formula & space group & method & result \\
\hline
C11H8Fe2O7Te2 & P-1 & r2SCAN+rVV10 & dNN(H–C) 1.09 Å; dNN(C–O) 1.15 Å; NN C–C separation 1.51 Å; dNN(Fe–C) 1.75 Å; dNN(C–Te) 2.16 Å \\
TlAgMg2S4 & I-42m & DFT (r2SCAN) & electron density-of-states effective mass 0.24 mₑ; conduction-band effective DOS at 300 K 3e+18 per cm³; E_CB2 − E_CB1 2.37 eV; effective mass of holes 1.3 mₑ; DOS effective mass m*_DOS (holes) 2.7 mₑ; effective density of states at the valence band edge at 300 K 1.1e+20 per cm³ \\
Na2Al2Sb3 & P21/c & r2SCAN+rVV10 & formation energy per atom -0.4 eV/atom \\
Mn3Sb(PO4)4 & Cm & r2SCAN+U & Mn 3d orbital occupancy per atom 5.0; Mn 3d-band center vs. EF (occupied states) -3.95 eV; Sb 5s orbital occupancy per atom 1.3; Sb 5s-band center vs. EF (occupied states) -8.16 eV; Sb 5p orbital occupancy per atom 1.2; Sb 5p-band center vs. EF (occupied states) -7.24 eV \\
K2S2O7 & C2/c & hybrid DFT (HSE06) & computed minimum direct band gap 7.54 eV; computed band-gap energy (incl. SOC) 7.50 eV \\
Mg3Zr2Pt2 & R-3m & DFT (r2SCAN) & unscreened plasma energy of the conduction electrons 2.40 eV; lowest principal unscreened plasma frequency 2.33 eV; lowest plasmon excitation energy 14.01 eV; αs (opaque sample) 48 %; T_lum (film thickness 10 nm) 26 %; width of the photon-energy range with hyperbolic dispersion 0.00 eV \\
Mg6In5Ga & Cmmm & DFT (r2SCAN) & product of resistivity and electron mean free path along the least favourable axis 9.71 ×10⁻¹⁶ Ω m² \\
La2TiPt3Ge4 & P-4m2 & DFT (r2SCAN) & DOS at EF with SOC 0.45 per eV per atom \\
Rb2AuBrF8 & Immm & DFT (r2SCAN) & volume 17 A^3/atom \\
NbCo4Cu & F-43m & DFT (r2SCAN) & Nb 4d projected DOS at the Fermi level (states/eV per Nb atom) 0.68; Co 3d projected DOS at the Fermi level (states/eV per Co atom) 1.25; Cu 3d projected DOS at the Fermi level (states/eV per Cu atom) 0.14 \\
NiSi3P4 & I-42m & DFT (r2SCAN) & incompressibility 116 GPa \\
CeAuSn & P6_3/mmc & DFT (r2SCAN) & crystallographic density Dx 9.71 g/cm3 \\